Calculated properties

With PET-MAD-S 1.6 (machine-learned potential), we obtain for Pb2HgSnTe3Se (Pm) a Θ_D (elastic) of 136.4 K.
With PBEsol, we obtain for lithiotantite (LiTa3O8) a Θ_D (elastic) of 418.0 K.
Calculations on MgTiOs2 (Cmmm) with PBEsol yield a Θ_D (elastic) of 352.4 K.
With SevenNet-0+D3(BJ) (machine-learned potential), we obtain for Bi4SnSiO10 (Cm) a Θ_D (elastic) of 288.4 K.
Calculations on AgHgSCl (Pmma) with PET-OMat-S (machine-learned potential) yield a Θ_D (elastic) of 113.3 K.
With r²SCAN, we obtain for BeCd2HgTe4 (I-42m) a Θ_D (elastic) of 181.6 K.
Calculations on CaPb2Te3 (P-3m1) with PBEsol yield a Θ_D (elastic) of 192.9 K.
With r²SCAN, we obtain for RhPtAl2 (P4/mmm) a Θ_D (elastic) of 421.2 K.
With PBEsol, we obtain for AgNi2GaF8 (Cmmm) a Θ_D (elastic) of 328.0 K.
Calculations on ZrNb2VN4 (Imm2) with PBEsol yield a Θ_D (elastic) of 744.6 K.
Calculations on LiCdInTeSe2 (P1) with HSE06 yield a Θ_D (elastic) of 186.3 K.
Calculations on MgCd3Se3Te (P3m1) with PBEsol yield a Θ_D (elastic) of 179.6 K.
Calculations on Y4Sb3Te (Cmmm) with PET-OMat-S (machine-learned potential) yield a Θ_D (elastic) of 253.1 K.
Calculations on Zr5TiPt4Ni2 (Pm) with MACE-MPA-0 (machine-learned potential) yield a Θ_D (elastic) of 237.7 K.
Calculations on ZnCdHgO3 (C2/m) with PBEsol yield a Θ_D (elastic) of 200.0 K.
With PBEsol, we obtain for Ta2WAl (P4/mmm) a Θ_D (elastic) of 329.5 K.
Calculations on SrCa2Te3 (P-3m1) with PBEsol yield a Θ_D (elastic) of 234.7 K.
With SOGGA, we obtain for PbCd2HgSe4 (I-42m) a Θ_D (elastic) of 94.82 K.
With PBEsol, we obtain for Ni7Al3 (C2/m) a Θ_D (elastic) of 499.8 K.
With PBEsol, we obtain for Sc2MoMn (P4mm) a Θ_D (elastic) of 380.2 K.
With PBEsol, we obtain for FrAgF5 (C2/m) a Θ_D (elastic) of 153.1 K.
Calculations on Mg5S4Se (I4/mmm) with LDA yield a Θ_D (elastic) of 534.7 K.
With MACE-MPA-0 (machine-learned potential), we obtain for In2SbP (P-4m2) a Θ_D (elastic) of 205.1 K.
Calculations on CuAgAl2Te4 (I-4) with r²SCAN yield a Θ_D (elastic) of 221.5 K.